First-principles data

FeCo (space group Pm-3m), at the lattice parameters of FePd
functional: PW91
net magnetic moment: 2.36 μB/atom
expt.: unstrained FeCo (Pm-3m): saturation moment per atom 2.4 μB (nearly complete atomic order)

InAl4Sb5 (space group R3m), at 2 GPa
functional: PBE0
calculated band gap: 2.16 eV